DFT results

- cubic RhNiAuIn (F-43m, no. 216), neutral Ni-site vacancy, 32-site supercell: DFT-r2SCAN mean radial displacement of the defect's first coordination shell (positive outward) -0.054 Å, greatest distance moved by any host atom 0.074 Å
- orthorhombic Ca2GeP2 (Cmc21, no. 36), neutral P-on-Ge antisite defect, 30-site supercell: DFT-r2SCAN mean radial displacement of the defect's first coordination shell (positive outward) -0.114 Å, greatest distance moved by any host atom 0.193 Å
- MgCuO2 (Cmme), neutral Cu vacancy, 32-atom cell: DFT-r2SCAN mean radial displacement of the defect's first coordination shell (positive outward) 0.234 Å, greatest distance moved by any host atom 0.342 Å
- triclinic CdAl2S3Se (P1, no. 1), neutral S-on-Se antisite defect, 35-site supercell: DFT-r2SCAN mean radial displacement of the defect's first coordination shell (positive outward) -0.055 Å, greatest distance moved by any host atom 0.069 Å
- CoPS (Pmn21), neutral Co-on-S antisite, 24-atom cell: DFT-r2SCAN mean radial displacement of the defect's first coordination shell (positive outward) 0.057 Å, greatest distance moved by any host atom 0.074 Å
- cubic TiTaFeCo (F-43m, no. 216), neutral Ta-site vacancy, 32-site supercell: DFT-r2SCAN (remark: doubtful) mean radial displacement of the defect's first coordination shell (positive outward) 0.094 Å, greatest distance moved by any host atom 0.131 Å
- rhombohedral ordered Sc0.5In0.25Ga0.25N (R3m, no. 160), neutral N-site vacancy (next to 6 Sc), 32-site supercell: DFT-r2SCAN mean radial displacement of the defect's first coordination shell (positive outward) 0.061 Å, greatest distance moved by any host atom 0.062 Å
- In4N3P (P3m1), neutral P vacancy, 32-atom cell: DFT-r2SCAN mean radial displacement of the defect's first coordination shell (positive outward) -0.114 Å, greatest distance moved by any host atom 0.338 Å
- cubic CaLu2O4 (Fd-3m, no. 227), neutral Ca-on-Lu antisite defect, 28-site supercell: DFT-r2SCAN mean radial displacement of the defect's first coordination shell (positive outward) 0.102 Å, greatest distance moved by any host atom 0.125 Å
- tetragonal ZrTi2Pt9 (P4/mmm, no. 123), neutral Pt-site vacancy (site 4 of 4), 24-site supercell: DFT-r2SCAN mean radial displacement of the defect's first coordination shell (positive outward) -0.040 Å, greatest distance moved by any host atom 0.084 Å
- monoclinic TlInTiF6 (Cm, no. 8), neutral F-site vacancy (site 1 of 4), 36-site supercell: DFT-r2SCAN mean radial displacement of the defect's first coordination shell (positive outward) 0.264 Å, greatest distance moved by any host atom 0.411 Å
- orthorhombic ordered MgPb2S2.5Se0.5 (Pmm2, no. 25), neutral Pb-on-Mg antisite defect (next to 4 S and 2 Se), 24-site supercell: DFT-HSE06 mean radial displacement of the defect's first coordination shell (positive outward) 0.191 Å, greatest distance moved by any host atom 0.224 Å
- triclinic MoNCl3 (molybdenum(VI) nitride trichloride) (P-1, no. 2), neutral Cl-site vacancy (site 4 of 6), 40-site supercell: r2SCAN+rVV10 mean radial displacement of the defect's first coordination shell (positive outward) 0.314 Å, greatest distance moved by any host atom 0.369 Å
- Ti4VCrN6 (C2/m), neutral Ti vacancy (site 2 of 2), 24-atom cell: DFT-r2SCAN (remark: doubtful) mean radial displacement of the defect's first coordination shell (positive outward) 0.077 Å, greatest distance moved by any host atom 0.100 Å
- Al4AsSb3 (I-42m), neutral As vacancy, 32-atom cell: DFT-r2SCAN mean radial displacement of the defect's first coordination shell (positive outward) -0.127 Å, greatest distance moved by any host atom 0.851 Å
- orthorhombic Rb2CuTaS4 (Fddd, no. 70), neutral Ta-on-Cu antisite defect, 32-site supercell: DFT-r2SCAN mean radial displacement of the defect's first coordination shell (positive outward) 0.022 Å, greatest distance moved by any host atom 0.091 Å
- Ca2AuGa (P4/mmm), neutral Au-on-Ca antisite, 32-atom cell: DFT-r2SCAN mean radial displacement of the defect's first coordination shell (positive outward) -0.099 Å, greatest distance moved by any host atom 0.584 Å
- rhombohedral La8SbP3Te4 (R-3m, no. 166), neutral Sb-on-Te antisite defect (site 2 of 2), 32-site supercell: DFT-r2SCAN mean radial displacement of the defect's first coordination shell (positive outward) -0.057 Å, greatest distance moved by any host atom 0.060 Å
- Ga2AlAs3 (R3), neutral As vacancy (site 3 of 4), 48-atom cell: DFT-r2SCAN mean radial displacement of the defect's first coordination shell (positive outward) -0.166 Å, greatest distance moved by any host atom 0.451 Å
- tetragonal ScTi2Ru3 (P4/mmm, no. 123), neutral Ti-on-Ru antisite defect (next to 6 Ru, 4 Sc and 4 Ti), 54-site supercell: DFT-r2SCAN mean radial displacement of the defect's first coordination shell (positive outward) 0.027 Å, greatest distance moved by any host atom 0.098 Å
- monoclinic WMo2Ge3Si3 (Cm, no. 8), neutral Ge-site vacancy (next to 3 Mo, 5 Si and 2 W), 27-site supercell: DFT-r2SCAN mean radial displacement of the defect's first coordination shell (positive outward) -0.032 Å, greatest distance moved by any host atom 0.149 Å
- orthorhombic AgAlSnSe4 (Imma, no. 74), neutral Al-on-Ag antisite defect, 28-site supercell: DFT-r2SCAN mean radial displacement of the defect's first coordination shell (positive outward) -0.154 Å, greatest distance moved by any host atom 0.186 Å
- cubic TaWCr4 (F-43m, no. 216), neutral Cr-site vacancy, 24-site supercell: DFT-r2SCAN mean radial displacement of the defect's first coordination shell (positive outward) -0.092 Å, greatest distance moved by any host atom 0.098 Å
- FeVO4 (Imma), neutral Fe vacancy, 24-atom cell: DFT-PBEsol mean radial displacement of the defect's first coordination shell (positive outward) 0.154 Å, greatest distance moved by any host atom 0.245 Å